## amorphous SiO2 with 4.1 OH per nm², band of the Si-O stretch of O bonded to Ru and Si (mixed with the Si-O stretch of OH bonded to Si; the lower in wavenumber of 2 such; one mode per cell) at the reacting site after the step O-H* + O-Ru(C5H5)* → (O)2Ru* + CpH (earlier: RuCp2 binds at O-H and loses Cp as CpH), 1.5 nm² cell
GGA-PBEsol results
remark: not checked against measurements; one small patch, and a learned potential made the glass; the product may have lower forms
integrated IR absorption intensity per cell, polarised along the surface normal: 25 km/mol